Computed values

According to r2SCAN+rVV10, a Mo atom (in MoO2; bonded to 2 O, and to N of the surface) of the adsorbed product of the step MoO2Cl* → MoO2* + Cl* (earlier: MoO2Cl2 dissociates at its bond to Cl) on bare TiN(100) surface (surface coverage 0.86 nm⁻²) (remark: the product may have lower forms) has a length of the shortest molybdenum–oxygen bond of 1.84 angstrom, a d$_{max}$(Mo–O) of 1.85 angstrom, a Mo–N bond length to the surface of 1.90 angstrom and a Δz above the uppermost heavy atom of the adsorbate-free surface of 1.8 angstrom. According to r2SCAN+rVV10, a Mo atom (bonded to 2 O and 2 Cl, and to 2 Si and Ti of the surface) of intact adsorbed MoO2Cl2 on bare C54-TiSi2(001) (coverage 0.64 per nm²) (remark: the thin slab distorts; the surface is metastable, as it has a lower form; partly dissociated, with a bond stretched by over 18%; at best metastable, as a reacted form is lower) has a length of the shortest molybdenum–oxygen bond of 1.86 angstrom, a d$_{max}$(Mo–O) of 2.13 angstrom, a length of the shortest molybdenum–chlorine bond of 2.47 angstrom, a d$_{max}$(Mo–Cl) of 2.68 angstrom, a length of the shortest bond from molybdenum to surface silicon of 2.35 angstrom and a maximum Mo–Si bond distance to the substrate of 2.43 angstrom. At the r2SCAN+rVV10 level, a Mo atom (in ClMoO2; bonded to 2 O and Cl, and to 3 O of the surface) of the adsorbed product of the step O-H* + MoO2Cl2 → O-MoO2Cl* + HCl on β-phase Ga$_2$O$_3$ (010) facet with a hydroxyl layer of 5.8 terminally bound and 5.8 bridge-bonded OH per nm² (surface coverage 0.73 nm⁻²) (remark: the product may have lower forms) shows a length of the shortest molybdenum–oxygen bond of 1.68 angstrom, a d$_{max}$(Mo–O) of 1.74 angstrom, a Mo-Cl bond distance of 2.32 angstrom, a length of the shortest bond from molybdenum to surface oxygen of 1.94 angstrom, a maximum Mo–O bond distance to the substrate of 2.37 angstrom and a Δz above the uppermost heavy atom of the adsorbate-free surface of 0.0 angstrom. At the r2SCAN+rVV10 level, a surface Mo atom (bonded to 2 O and 10 Mo, and to Cl of the adsorbate; 1.1 Å below the adsorbate-free surface's top heavy atom) beside intact adsorbed AlMe2Cl on Mo(110)-(2×1)-O (θ = 1/2, 3-fold hollow sites) (surface coverage 0.89 nm⁻²) (remark: at best metastable, as a reacted form is lower) shows a length of the shortest molybdenum–oxygen bond of 2.04 angstrom, a d$_{max}$(Mo–O) of 2.18 angstrom, a length of the shortest molybdenum–molybdenum bond of 2.61 angstrom, a maximum Mo–Mo bond length of 3.18 angstrom and a substrate–adsorbate bond distance d(Mo–Cl) of 2.64 angstrom.